DFT-r2SCAN run on PdMg₄Sr [Cmcm], H at an interstitial site (Hᵢ) finished: binding energy of one added H atom = 0.50 eV, volume that one added H atom takes up = 0.0 Å³, change of the cell's net moment with one H atom added = 0.00 μB
DFT-r2SCAN run on InIrMg [Pmmm], H at an interstitial site (Hᵢ) finished: binding energy of one added H atom = -0.06 eV, volume that one added H atom takes up = 2.8 Å³, change of the cell's net moment with one H atom added = 0.00 μB
DFT-r2SCAN run on Al₅Mo [P6₃22], H at an interstitial site (Hᵢ) finished: binding energy of one added H atom = -0.60 eV, volume that one added H atom takes up = 2.9 Å³, change of the cell's net moment with one H atom added = 0.00 μB
DFT-r2SCAN run on Zr₃Y₅N₈ [R3̄m], H at an interstitial site (Hᵢ) finished: binding energy of one added H atom = -0.74 eV, volume that one added H atom takes up = 3.7 Å³, change of the cell's net moment with one H atom added = 0.00 μB